Calculations on C₆H₈Cl₄Hg₂N₂ in P1̄, No. 2 with r2SCAN+D3(BJ) yield a formation energy of -0.3 eV per atom. Calculations on Ge₃Si₄C₃ in Cm, No. 8 (at 16 GPa) with hybrid DFT (HSE06) yield a volume of 13 Å³ per atom.